NiAl (Pm-3m, no. 221), sheared along [-1-11] on (123), cell otherwise free to relax by r²SCAN => length of the most stretched Ni–Ni bond at 17.5% shear strain 3.194 Å, length of the most stretched Ni–Ni bond at 21% shear strain 3.262 Å, length of the most stretched Ni–Ni bond at 24.5% shear strain 3.329 Å, length of the most stretched Ni–Ni bond at 28% shear strain 3.394 Å, length of the most stretched Ni–Ni bond at 29.8% shear strain 3.425 Å, length of the most stretched Ni–Ni bond at 31.5% shear strain 3.456 Å
NiSi (Pnma, no. 62), MnP structure with b < a < c, under (010) biaxial tension, equal in-plane strains, zero out-of-plane normal stress by r²SCAN => interatomic distance of the Ni-Ni neighbours stretched most by the load at 19% biaxial strain 3.191 Å, interatomic distance of the Ni-Ni neighbours stretched most by the load at 20% biaxial strain 3.317 Å